crystal & case & method & remark & ionization potential [eV] \\
\hline
Hf$_{3}$ZrSe$_{7}$Te & isolated sheet, biaxial in-plane strain ε = +4.8% & PBE & - & 5.4 \\
InOCl & isolated sheet & BLYP & - & 7.3 \\
SnSSe & isolated sheet & HSE06@PBE & doubtful & 6.8 \\
GeCrTe$_{3}$ & isolated sheet, biaxial in-plane strain ε = +3.2% & LDA & - & 5.4 \\
Bi$_{3}$SbTe$_{6}$ & isolated sheet & optB86b-vdW & - & 5.4 \\
WSeS & isolated sheet, uniaxial ε = +2.25% along the shortest lattice translation & PBE & doubtful & 5.3 \\
CdGeCl$_{6}$ & isolated sheet & HSE06+D3(BJ) & - & 8.8 \\
InI & sheet & LDA & - & 4.8 \\
HfSSe & isolated sheet & PBE & - & 5.8 \\
Bi$_{3}$SbSe$_{2}$Te$_{4}$ & isolated sheet, biaxial in-plane strain ε = -0.75% & PBE+rVV10L & doubtful & 5.6 \\
Ga$_{2}$SeS & isolated sheet & PBE+D3(BJ) & doubtful & 5.9 \\
CaI$_{2}$ & isolated sheet & rSCAN & - & 7.0 \\
Sc2Se2Te & sheet & PBEsol & doubtful & 5.3 \\
AsI$_{3}$ & isolated sheet, biaxial in-plane strain ε = +0.5% & HSE06@PBE & - & 6.5 \\
InSbTe$_{3}$ & isolated sheet, biaxial in-plane strain ε = -0.75% & PBEsol & doubtful & 4.8 \\
ScGe$_{2}$SbS$_{5}$ & isolated sheet, biaxial in-plane strain ε = +1% & RPBE & doubtful & 6.4 \\
ZnAl2S4 & sheet & PBEsol & - & 5.1 \\
HfSnSeS$_{3}$ & isolated sheet, uniaxially strained by +2% along a shortest lattice vector, transverse dimensions unchanged & PBE & - & 6.5 \\
Mg$_{2}$SnBr$_{6}$ & isolated sheet, biaxial in-plane strain ε = -1.6% & r²SCAN+rVV10 & - & 6.3 \\
HfSeTe & isolated sheet & PW91 & doubtful & 5.6 \\
SnGeSe$_{2}$ & isolated sheet & PBE & doubtful: the k-points may have missed a band edge, or a crossing of bands & 4.8 \\
PbO & sheet, -3% uniaxial strain in its plane, at right angles to a shortest lattice vector & PBE & - & 4.5 \\
HfTiS2Se2 & sheet & PBEsol & - & 5.6 \\
MoTe$_{2}$ & isolated sheet & PBE0@PBE & - & 5.4 \\
GeSb$_{2}$S$_{4}$ & isolated sheet & LDA & doubtful & 6.0 \\
Sn$_{2}$GeCdO$_{4}$ & isolated sheet & HSE06@PBE & doubtful & 5.1 \\
CrMoO$_{6}$ & isolated sheet, biaxial in-plane strain ε = -1% & r2SCAN & doubtful & 9.0 \\
MnI2 & sheet & PBE & - & 5.5 \\
Zr$_{3}$S$_{2}$Se$_{4}$ & isolated sheet & r2SCAN & doubtful & 6.0 \\
GeSb$_{2}$SeTe$_{3}$ & isolated sheet, biaxial in-plane strain ε = +4% & PBEsol & doubtful & 4.8 \\
WTe$_{2}$ & isolated sheet & HSE06@PBE & - & 4.8 \\
CuGaBr$_{4}$ & isolated sheet, biaxial in-plane strain ε = +4% & PBE & - & 5.3 \\